Q: What does HSE06 on r2SCAN geometries give for an O atom (bonded to 3 Ga; 2.77 Å from the defect) at an O vacancy holding one H (charge -1; as H on metal; the missing O was bonded to 3 Ga; nearest metals Ga at 1.7 Å, Ga at 1.8 Å, Ga at 2.2 Å, In at 3.2 Å and Ga at 3.4 Å) in amorphous In-Ga oxide (In:Ga = 1:5) (remark: such values missed their lab check; a learned potential made the glass; metals trap two of the electrons, and in HSE06 such forms are almost never as stable as charge +1)?
A: The ¹⁷O quadrupole coupling C_Q (eQV_zz/h) is 7.03 MHz.

Q: What does r2SCAN give for an O atom (bonded to 4 In; 2.98 Å from the defect) at an O vacancy (charge 0; the missing O was bonded to 3 In; nearest metals In at 1.9 Å, In at 1.9 Å, In at 2.5 Å, In at 3.0 Å and Ga at 3.4 Å) in a-In–Ga–Zn–O with cation ratio In:Ga:Zn = 3:2:1 (remark: such values missed their lab check; a learned potential made the glass)?
A: The ¹⁷O quadrupole coupling C_Q (eQV_zz/h) is -3.06 MHz and the quadrupolar asymmetry parameter ηQ is 0.73.

Task: estimate the HSE06 on r2SCAN geometries result for an O atom (bonded to 1 In and 3 Zn; 3.61 Å from the defect) at interstitial H (charge +1; as a hydroxyl; nearest metals In at 2.6 Å, In at 2.7 Å, In at 2.7 Å, Zn at 2.8 Å and In at 2.9 Å) in a-InZnO (In:Zn = 2:1) (remark: such values missed their lab check; a learned potential made the glass; includes a lasting rearrangement of the glass).
Answer: ¹⁷O quadrupole coupling C_Q (eQV_zz/h) -3.00 MHz

Q: What does LAK on r2SCAN geometries give for an O atom (bonded to 1 In, 2 Ga and 1 Zn; to 2 Ga and 1 Zn without the defect; 2.68 Å from the defect) at an O vacancy holding two H (charge +2; as one H on metal and a hydroxyl; the missing O was bonded to 2 Ga and 2 Zn; nearest metals Zn at 1.5 Å, Ga at 1.9 Å, Zn at 2.2 Å, Ga at 2.3 Å and Ga at 3.3 Å) in a-In–Ga–Zn–O with cation ratio In:Ga:Zn = 1:3:2 (remark: such values missed their lab check; a learned potential made the glass; the sign means little, as η is near 1)?
A: The ¹⁷O quadrupole coupling C_Q (eQV_zz/h) is 3.17 MHz.

Task: estimate the r2SCAN result for an O atom (bonded to 2 Ga and 1 Zn; 2.35 Å from the defect) at interstitial H (charge -1; as H on metal; nearest metals Ga at 1.6 Å, Ga at 2.0 Å, Ga at 2.5 Å, Ga at 3.1 Å and Zn at 3.4 Å) in a-GaZnO (Ga:Zn = 2:1) (remark: such values missed their lab check; a learned potential made the glass; usually not the lowest form at this charge).
Answer: ¹⁷O quadrupole coupling C_Q (eQV_zz/h) 5.21 MHz and quadrupolar asymmetry parameter ηQ 0.68

Q: What does LAK on r2SCAN geometries give for an O atom (bonded to 2 In and 1 Ga; 2.86 Å from the defect) at an O vacancy (charge +2; the missing O was bonded to 2 In and 1 Ga; nearest metals In at 2.1 Å, In at 2.7 Å, Ga at 3.0 Å, Ga at 3.0 Å and Ga at 3.2 Å) in a-InGaO (In:Ga = 1:1) (remark: such values missed their lab check; a learned potential made the glass; includes a lasting rearrangement of the glass)?
A: The ¹⁷O quadrupole coupling C_Q (eQV_zz/h) is 5.37 MHz.

Q: What does r2SCAN give for an O atom (bonded to 3 Ga at 1.84 to 1.97 Å) (the higher in coupling of 2 such) in amorphous Ga2O3 (defect-free, quenched sample 7) (remark: such values missed their lab check; a learned potential made the glass)?
A: The ¹⁷O quadrupole coupling C_Q (eQV_zz/h) is 5.71 MHz and the quadrupolar asymmetry parameter ηQ is 0.32.

Task: estimate the HSE06 on r2SCAN geometries result for an O atom (bonded to 2 In and 2 Ga at 1.97 to 2.16 Å) in a-In–Ga–Zn–O with cation ratio In:Ga:Zn = 1:4:1 (defect-free, melt-quenched sample 3) (remark: such values missed their lab check; a learned potential made the glass).
Answer: ¹⁷O quadrupole coupling C_Q (eQV_zz/h) -3.05 MHz